Simulation summary

When the reaction Ru(tmm)(CO)3 → Ru(tmm)(CO)2* + CO (Ru(tmm)(CO)3 = tricarbonyl(trimethylenemethane)ruthenium) at a full inhibitor layer of tris(dimethylamino)(methyl)silane (bound by SiMe(NMe2)3 + H* → SiC5H15N2* + C2H7N; 1.4 per nm²) on amorphous SiO2 with 4.1 OH per nm² (1.45 nm² cell) is calculated with rev-vdW-DF2//r²SCAN+rVV10 (remark: not checked against measurements; one patch of a glass that a learned potential made; the slab has a lower form), the transition-state energy (relative to the separated reactants) is 1.43 eV, the activation barrier (from the adsorbed state) is 2.02 eV, the shift of the transition-state energy by the inhibitor (inhibited less uninhibited surface, each at its best site) is 0.34 eV, the reaction energy (from the separated reactants to the adsorbed products) is 1.40 eV and the reaction energy (from the separated reactants to the separated products) is 1.10 eV.